CCSD(T)//PBE0-D3(BJ) gives the gas-phase reaction As(NHMe)3 → As(NHMe)2 + NHMe (remark: not checked against measurements) a DH_298 (bond dissociation enthalpy) of 273.9 kJ mol⁻¹.
PBEsol on r²SCAN geometries predicts that vacancy-assisted manganese migration in Al3Sc (scandium trialuminide) in Pm-3m (Al-site substitutional–vacancy pair, vacancy also on the Al site) (remark: not checked against measurements) has a binding energy of the solute–vacancy pair (positive values mean binding) of -0.07 eV.
RPBE ΔSCF on r²SCAN+rVV10 geometries gives an O atom (bonded to H and C) of intact adsorbed acetic acid on bare Cu(111) (coverage 1.14 per nm²) an O 1s core-level binding energy (CLBE, Fermi-level reference, aligned to one measured peak) of 533.44 eV.
ωB97M-V//ωB97X-D3(BJ) gives the gas-phase abstraction GaF3 + H → GaF2 + HF (remark: this method missed its lab check on activation energies) a ΔH‡ (298 K, doublet path, vs. separated reactants) of 23.6 kJ mol⁻¹.
r²SCAN+rVV10 predicts that rutile TiO2 with 4 Te for Ti in 8 formula units (one quasi-random cell, stress-free, space group P1, the ideal rutile cell's axes a ≤ b) (remark: not checked against measurements; functionals give different forms of the rutile cell; undoped rutile TiO2 comes out much too soft; includes local shifts around the defects) has an average a-axis polar displacement of titanium atoms of 0.107 Å, a mean polar displacement Δ_Ti along b of 0.134 Å and a polar displacement parallel to c averaged over titanium sites of 0.197 Å.
DFT-r2SCAN gives a Ga atom (bonded to 4 O; 3.79 Å from the defect) at an O vacancy holding one H (charge -1; as H on metal; the missing O was bonded to 2 In, 1 Ga and 1 Zn; nearest metals In at 1.9 Å, Ga at 1.9 Å, Zn at 2.0 Å, In at 2.7 Å and Ga at 3.6 Å) in melt-quenched amorphous InGaZnO4 (quench rate 270 K/ps) (remark: not checked against measurements; a learned potential made the glass; it may ionize in a larger cell; metals trap two of the electrons, and in HSE06 such forms are almost never as stable as charge +1; without the cell's charged background, about 0.2 eV higher per unit of positive charge; with the core hole its sign may differ) an initial-state gallium 1s core-electron binding energy minus its mean value in the film without defects of 0.08 eV and an initial-state Ga 1s core-level binding energy shift relative to the same atom in the defect-free structure of 0.12 eV.
one-shot HSE06 on r²SCAN+rVV10 orbitals and geometries predicts that an unsupported 8-cation-layer HfO2 (-101) slab cleaved from the monoclinic P21/c phase (1 NH3 adsorbed on each surface per 35 Å² cell) (remark: not checked against measurements; sensitive to the arrangement of H) has a ΔIP vs. bare film (bulk VBM reference, mean of both surfaces) of -1.05 eV.
DFT-PBEsol predicts that the band of the O-H stretch of hydrogen-bonded OH bonded to two Al (the higher in wavenumber of 2 such; one mode per cell) at the reacting site after the step O-H* + Hf(OMe)4 → O-Hf(OMe)3* + MeOH on surface-hydroxylated α-Al2O3(0001) with bridge-bonded OH at an areal density of 15.3 nm⁻² (1.4 nm² supercell) (remark: not checked against measurements; the product may have lower forms; rough, from few k-points) has an in-plane IR intensity per cell (x + y) of 340 km/mol.
DFT-r2SCAN gives amorphous WN with one added V atom (starting positions at the largest voids, after relaxation, mean over sites) (remark: a learned potential made the glass) a Bader charge of V at the saddle point of the lowest-barrier hop of 1.48 e, a Bader volume of V at the saddle point of the lowest-barrier hop of 9.5 Å^3, an atomic magnetic moment of V at the saddle of the minimum-barrier hop of 0.9 Bohr magnetons and a dNN(V) at the saddle point of the lowest-barrier hop of 1.90 Å.
DFT-HSE06 predicts that the point defect Cr_Si in GeSi3 in P-4m2 (ordered alloy, Wyckoff 2g, site coordination 2 Si + 2 Ge, d_avg = 2.38 Å, all Δμ = 0 vs. the pure elements) (remark: a hybrid suits this metal reservoir poorly; not checked against measurements) has a ΔHf (EF = E_VBM + Eg/2) of 2.29 eV, a most stable charge state with the Fermi level at midgap of 0.00 e, an E_f(q = 0, EF = E_VBM) of 2.29 eV and an E_f(q = -1, EF = E_VBM) of 3.03 eV.
ωB97X-D3(BJ) predicts that gaseous FeCl2(CO)3 (name: tricarbonyldichloroiron) (remark: a ground state's spin is unsure) has a charge on the Fe atom from Hirshfeld population analysis (HPA) of 0.24 e, a q_Hirshfeld per Cl atom of -0.31 e, a lowest Hirshfeld charge on any carbonyl ligand of 0.12 e, a Hirshfeld charge of the most positive CO ligand of 0.16 e, a Hirshfeld spin population on the Fe atom of 3.56 and a Hirshfeld spin population per Cl atom of 0.16.
DFT-r2SCAN gives polar orthorhombic (Pca21) ZrO2 with Y on 3.12% of the cation sites and Ta on 3.12% of the cation sites (stress-free, one quasi-random Zr30YTaO64 cell, uniform polarization reversal with oxygen crossing the cation planes, through Pbcm) (remark: not checked against measurements) a polarization switching barrier of 143.0 meV per formula unit, an energy of the switched state referenced to the as-built state, dopants staying on the same sites of 0.1 meV per formula unit and a spontaneous polarisation along c, taken as half the switched charge of 68.2 μC/cm².